Computed values

DFT-r2SCAN predicts that Ni5O19Sr10 [Immm] has an εp of occupied O states of -1.98 eV.